Simulation summary

[DFT (PBEsol)] CoOsZr2 [R-3m], -3% equibiaxial strain in (110) (remark: not the ground state): DOS within ~0.4 eV of EF = 0.682 states/eV per atom, highest spin magnetic moment among all atomic sites = 0.720 Bohr magnetons, strain energy Es = 27.50 meV per atom, average in-plane stress (σxx + σyy)/2 (tensile > 0) = -9.162 GPa
[DFT-LDA] Zr3CN2 [P-6m2]: DOS within ~0.4 eV of EF = 0.268 states/eV per atom
[rev-vdW-DF2] HfZrTi2C2N2 [C2/m]: DOS within ~0.4 eV of EF = 0.330 states/eV per atom
[WC] Cu2GeHgS4 [P1]: DOS within ~0.4 eV of EF = 0.228 states/eV per atom
[DFT-LDA] CuF6Pt [P-31c]: DOS within ~0.4 eV of EF = 0.479 states/eV per atom, spin polarization P close to the Fermi level = -57.48 %, highest spin magnetic moment among all atomic sites = 0.587 Bohr magnetons
[r2SCAN+D3(BJ)-ATM] CaCu2O3 [Pmmn], +1% biaxial strain in the (001) plane: DOS within ~0.4 eV of EF = 0.282 states/eV per atom, strain energy Es = 1.559 meV per atom, average in-plane stress (σxx + σyy)/2 (tensile > 0) = 2.024 GPa
[r2SCAN+SOC] Al3CoHf2 [P6_3/mmc]: DOS within ~0.4 eV of EF = 0.610 states/eV per atom, highest spin magnetic moment among all atomic sites = 1.162 Bohr magnetons, magnitude of the largest atomic orbital magnetic moment = 0.099 Bohr magnetons
[rMGGAC] O8Ta2W [Cm]: DOS within ~0.4 eV of EF = 0.065 states/eV per atom
[mBEEF] AuNi2Pd9 [P4/mmm], at 9 gigapascals: DOS within ~0.4 eV of EF = 1.055 states/eV per atom, spin polarization P close to the Fermi level = -41.55 %, highest spin magnetic moment among all atomic sites = 1.060 Bohr magnetons
[r2SCAN+rVV10] In2S3Sn3Te3 [R3m]: DOS within ~0.4 eV of EF = 0.252 states/eV per atom
[DFT (PBEsol)] Al6NiRu5 [Cmmm]: DOS within ~0.4 eV of EF = 0.613 states/eV per atom
[DFT (PBEsol)] Fe2InSi [P4/mmm], ISPIN = 1 (remark: doubtful: the average over energy may be far from the value at the Fermi level itself, and can even change the other way): DOS within ~0.4 eV of EF = 1.193 states/eV per atom